## ordered Hf0.4Zr0.4Ti0.2N [R3m, #160]
DFT (LDA) results
density of states within about 0.4 eV of the Fermi energy: 0.327 states/eV per atom

## face-centered cubic Ir, neutral Ir vacancy, 36-atom cell
DFT (LDA) results
density of states within about 0.4 eV of the Fermi energy: 1.007 states/eV per atom

## Zr3CuPd3Si2 [P-62m, #189]
DFT (LDA) results
density of states within about 0.4 eV of the Fermi energy: 0.544 states/eV per atom

## CSi3 [Pm], As substituting for Si (site 9 of 9), 1 in 18
optB86b-vdW results
density of states within about 0.4 eV of the Fermi energy: 0.165 states/eV per atom

## A15 Ta3Ge [Pm-3n], neutral C interstitial, 32-atom cell
DFT-PBE results
density of states within about 0.4 eV of the Fermi energy: 0.706 states/eV per atom

## Nb3Ag [P2/m, #10], neutral Nb vacancy defect (site 1 of 2), 32-atom cell
DFT-PBEsol results
density of states within about 0.4 eV of the Fermi energy: 0.858 states/eV per atom

## TiWAl6 [P4/mmm, #123], neutral W vacancy defect, 32-atom cell
DFT-PBE results
density of states within about 0.4 eV of the Fermi energy: 0.293 states/eV per atom

## ordered W0.5Mo0.5N [P6_3/mmc, #194], Sn incorporated on the Mo sublattice, 25% Sn
r2SCAN+rVV10 results
density of states within about 0.4 eV of the Fermi energy: 0.390 states/eV per atom

## ordered W0.5Mo0.5Ge0.5Si1.5 [Cm, #8], As incorporated on the Ge sublattice, 25% As
SCAN results
density of states within about 0.4 eV of the Fermi energy: 0.150 states/eV per atom

## Ni4AuCuSn2 [R-3m, #166], neutral Au antisite on the Ni site (next to 1 Au, 3 Cu, 6 Ni and 4 Sn), 32-atom cell
r2SCAN+rVV10 results
density of states within about 0.4 eV of the Fermi energy: 0.457 states/eV per atom

## beta-tin Si [I41/amd]
DFT (LDA) results
density of states within about 0.4 eV of the Fermi energy: 0.393 states/eV per atom

## TeSe7 [Pm-3m, #221]
DFT (LDA) results
density of states within about 0.4 eV of the Fermi energy: 0.525 states/eV per atom

## Ba10InAl10Bi [Pmm2, #25]
r2SCAN+rVV10 results
density of states within about 0.4 eV of the Fermi energy: 0.452 states/eV per atom

## MoZn7 [Fm-3m, #225], Li incorporated on the Zn sublattice (next to 12 Zn), 1 in 28
DFT-PBE results
density of states within about 0.4 eV of the Fermi energy: 0.244 states/eV per atom

## ordered NbW0.5Mo0.5 [Pmm2, #25], Pb incorporated on the Nb sublattice (site 2 of 4), 6.25% Pb
DFT-PBE results
density of states within about 0.4 eV of the Fermi energy: 0.661 states/eV per atom

## Si3CGe2 [I-4m2, #119], Al incorporated on the Si sublattice (next to 4 Ge), 16.7% Al
DFT-r2SCAN results
remark: doubtful
density of states within about 0.4 eV of the Fermi energy: 0.181 states/eV per atom

## InAl3C3 [P-6m2, #187], Sn incorporated on the Al sublattice (4-fold site), 16.7% Sn
DFT-PBEsol results
density of states within about 0.4 eV of the Fermi energy: 0.209 states/eV per atom

## SrAg2Sn2 [I4/mmm, #139]
DFT-PBE results
density of states within about 0.4 eV of the Fermi energy: 0.363 states/eV per atom

## B2 CoAl [Pm-3m]
DFT (LDA) results
density of states within about 0.4 eV of the Fermi energy: 0.448 states/eV per atom

## ordered Zr0.25Ti0.75Si2 [C222, #21], neutral Si vacancy defect (site 1 of 3), 24-atom cell
DFT-PBE results
density of states within about 0.4 eV of the Fermi energy: 0.521 states/eV per atom

## LiMg2Pt [R-3m], under +2% of biaxial strain in the (111) plane
LAK results
density of states within about 0.4 eV of the Fermi energy: 0.331 states/eV per atom

## HfTaNbN3 [P2_1/m, #11], neutral Ta vacancy defect, 24-atom cell
AM05 results
density of states within about 0.4 eV of the Fermi energy: 0.285 states/eV per atom

## CaCu5-type LaCu5 [P6/mmm, #191]
rev-vdW-DF2 results
density of states within about 0.4 eV of the Fermi energy: 0.614 states/eV per atom

## In2AlN2P [P3m1, #156]
AM05 results
density of states within about 0.4 eV of the Fermi energy: 0.070 states/eV per atom